DFT results

Task: estimate the r2SCAN result for W₃Gd₂O₁₂ (Pbcn).
Answer: wavenumber of the lowest optical phonon at the Γ point 27 cm⁻¹

Q: What does r2SCAN give for LaGdO3 (Pna21)?
A: The wavenumber of the lowest optical phonon at the Γ point is 53 cm⁻¹.

Task: estimate the r2SCAN result for fluorite-type LaH₂ (Fm3̄m).
Answer: wavenumber of the lowest optical phonon at the Γ point 809 cm⁻¹ and maximum phonon frequency ω_max at the Gamma point (no NAC) 963 cm⁻¹

Q: What does r2SCAN give for Gd₂Si₂O₇ (C2/m)?
A: The wavenumber of the lowest optical phonon at the Γ point is 75 cm⁻¹.

Task: estimate the r2SCAN+U result for Nb₂CuO₆ (P2₁/c).
Answer: wavenumber of the lowest optical phonon at the Γ point 89 cm⁻¹

Task: estimate the r2SCAN result for Ti₂GdTlO₆ (Cmc2₁).
Answer: wavenumber of the lowest optical phonon at the Γ point 51 cm⁻¹

Q: What does r2SCAN+rVV10 give for MgPb₄SeS₄ (I4/m)?
A: The wavenumber of the lowest optical phonon at the Γ point is 45 cm⁻¹, the frequency of the highest optical mode at the Γ point (LO–TO splitting included) is 276 cm⁻¹ and the average frequency ω_avg of the polar lattice vibrations is 59 cm⁻¹.

Task: estimate the r2SCAN+rVV10 result for PaSr₂P₃ (C2/m).
Answer: wavenumber of the lowest optical phonon at the Γ point 91 cm⁻¹, frequency of the highest optical mode at the Γ point (LO–TO splitting included) 314 cm⁻¹ and average frequency ω_avg of the polar lattice vibrations 194 cm⁻¹

Q: What does r2SCAN give for Ir₂RhNi₂ (C2/m)?
A: The wavenumber of the lowest optical phonon at the Γ point is 151 cm⁻¹ and the maximum phonon frequency ω_max at the Gamma point (no NAC) is 240 cm⁻¹.

Task: estimate the r2SCAN+rVV10 result for TiRb₂As₂ (Ibam).
Answer: wavenumber of the lowest optical phonon at the Γ point 56 cm⁻¹ and frequency of the highest optical mode at the Γ point (LO–TO splitting included) 374 cm⁻¹

Task: estimate the r2SCAN+U result for hexagonal FeGdO₃ (P6₃cm).
Answer: wavenumber of the lowest optical phonon at the Γ point 75 cm⁻¹

Q: What does r2SCAN+U give for ScMo(BO3)2 (R-3)?
A: The wavenumber of the lowest optical phonon at the Γ point is 209 cm⁻¹.

Q: What does r2SCAN+rVV10 give for Sr3LaGe4O12 (Im-3m)?
A: The wavenumber of the lowest optical phonon at the Γ point is 107 cm⁻¹ and the maximum phonon frequency ω_max at the Gamma point (no NAC) is 581 cm⁻¹.

Task: estimate the r2SCAN+rVV10 result for In₃CdAsSe₄ (R3m).
Answer: wavenumber of the lowest optical phonon at the Γ point 33 cm⁻¹, frequency of the highest optical mode at the Γ point (LO–TO splitting included) 239 cm⁻¹ and highest principal value of the static permittivity tensor ε(0) 9.8

Task: estimate the r2SCAN result for Ta₂NiO₆ (Pbcn).
Answer: wavenumber of the lowest optical phonon at the Γ point 28 cm⁻¹

Task: estimate the r2SCAN result for α-Ta2C (P-3m1).
Answer: wavenumber of the lowest optical phonon at the Γ point 123 cm⁻¹ and maximum phonon frequency ω_max at the Gamma point (no NAC) 653 cm⁻¹

Task: estimate the r2SCAN+rVV10 result for GeS₂ (P4₂/nmc).
Answer: wavenumber of the lowest optical phonon at the Γ point 41 cm⁻¹, frequency of the highest optical mode at the Γ point (LO–TO splitting included) 464 cm⁻¹ and highest principal value of the static permittivity tensor ε(0) 10.2

Task: estimate the r2SCAN+U result for AlMoO₄H₂ (P2₁).
Answer: wavenumber of the lowest optical phonon at the Γ point 184 cm⁻¹

Task: estimate the r2SCAN+U result for FeMoO3 (R-3).
Answer: wavenumber of the lowest optical phonon at the Γ point 180 cm⁻¹

Q: What does r2SCAN give for GdB₃O₆ (C2/m)?
A: The wavenumber of the lowest optical phonon at the Γ point is 22 cm⁻¹.

Q: What does r2SCAN give for RuNaO₃ (Pnma)?
A: The wavenumber of the lowest optical phonon at the Γ point is 94 cm⁻¹.

Q: What does r2SCAN+rVV10 give for Bi₂O₅Te (C2/c)?
A: The wavenumber of the lowest optical phonon at the Γ point is 17 cm⁻¹ and the frequency of the highest optical mode at the Γ point (LO–TO splitting included) is 767 cm⁻¹.

Task: estimate the r2SCAN+U result for triclinic CuWO4 (P-1).
Answer: wavenumber of the lowest optical phonon at the Γ point 94 cm⁻¹

Q: What does r2SCAN+rVV10 give for Sr₂B₆O₁₁ (P1̄)?
A: The wavenumber of the lowest optical phonon at the Γ point is 47 cm⁻¹ and the frequency of the highest optical mode at the Γ point (LO–TO splitting included) is 1643 cm⁻¹.